Simulation summary

| Formula | Space group | System | Functional | Result |
|---|---|---|---|---|
| Al₄NPAs₂ | #111 | +2% biaxial strain in the (001) plane, other dimensions held | DFT (PBEsol) | lowest ω_opt(Γ) (< 0 if imaginary) 107.8 cm⁻¹ |
| Ti₄InC₂P | #187 | - | DFT (r2SCAN) | formation energy from the elements -0.99 eV atom⁻¹ |